DFT results

monoclinic Mg2NiBr6 (space group C2/m, No. 12), 2D form, 1 layer by r²SCAN+D3(BJ) -> electron affinity 4.89 eV
SnGeSb4Te8 (space group Pm), sheet, 1 layer by HSE06+D3(BJ) (remark: doubtful) -> ionization potential 5.49 eV
CaLa2In (space group P4/mmm), neutral Ca vacancy, 32-atom cell by DFT (PBEsol) -> density of states within about 0.4 eV of the Fermi level 1.166 states/eV per atom
tetragonal Zr4NiCu (space group I422, No. 97), (100) facet, 6.5 Å film by EAM (force field) -> surface energy 2.14 J/m²